DFT results

* vacuum-separated HfO2 (-111) slab containing 6 cation layers and constructed from the monoclinic structure (space group P21/c), clean surfaces, 1 Mg substituting for Hf and 1 O vacancy per 44 Å² cell, dopants in the subsurface (second) cation layer: one-shot HSE06 on r2SCAN+rVV10 orbitals and geometries (remark: not checked against measurements) solution energy (taking up rock-salt MgO and giving off monoclinic HfO2) 1.67 eV per Mg
* unsupported ultrathin film of alpha-phase Al2O3 (corundum, R-3c) consisting of 8 cation layers parallel to (10-10), indexed on a 4.8 × 4.8 × 13.0 Å cell, 2×1 cell, bare, doped with 2 Mg for Al and 1 O vacancy per 123 Å² cell, dopants in the outermost cation layer: LDA on r2SCAN+rVV10 geometries (remark: not checked against measurements) solution energy (taking up rock-salt MgO and giving off corundum) -0.102 eV per Mg, vacuum-level offset of the doped film minus that of the undoped film (dopant-side face relative to the opposite face) -0.76 eV